Calculated properties

We ran DFT (PBEsol) on monoclinic ordered Hf0.5Ti0.5O2 (space group P2_1/m) and found that its calculated electronic band gap is 3.54 eV. Measurements on Hf0.5Ti0.5O2 (orthorhombic, Pbcn) find an optical gap of 3.42 eV (nanostructure, nanocrystalline sputtered film, allowed indirect transition, optical transmission).

We ran HISS on monoclinic ordered AgInTe0.5Se1.5 (space group C2) and found that its calculated electronic band gap is 1.39 eV.

We ran DFT (PBEsol) on triclinic ordered ZnSn0.5Ge0.5P0.5As1.5 (space group P1) and found that its calculated electronic band gap is 0.28 eV.

When K2Na2Cu4TeSe3 (space group Cm) is calculated with HSE06 hybrid DFT, the calculated electronic band gap is 1.04 eV.

When tetragonal ordered Mg0.5Cd0.25Zn0.25Te (space group I-4) is calculated with HSE06 hybrid DFT, the calculated electronic band gap is 2.52 eV.

When trigonal ordered K0.5Na0.5ZnAs (space group P-3m1) is calculated with HSE06 hybrid DFT, the calculated electronic band gap is 1.28 eV.

When rhombohedral ordered Hg0.25Zn0.75Te (space group R3m) is calculated with HSE06 hybrid DFT, the calculated electronic band gap is 1.23 eV.

When monoclinic Zn2HgCdMg2Te6 (space group P2) is calculated with r²SCANh, the calculated electronic band gap is 1.26 eV.

When monoclinic Cd2PbSeTe2 (space group Cm) (-0.75% [010] uniaxial strain) is calculated with r2SCAN meta-GGA, the calculated electronic band gap is 1.61 eV.

When cubic Ge3N4 (space group I-43d) is calculated with M06-SX, the calculated electronic band gap is 4.04 eV.

When orthorhombic AuK2As (space group Cmcm) is calculated with evGW0@r²SCAN, the calculated electronic band gap is 1.78 eV.

We ran HSE06 hybrid DFT on tetragonal ordered CuIn0.5Ga0.5S2 (space group I-4) (+0.75% [110] uniaxial strain) and found that its calculated electronic band gap is 1.70 eV.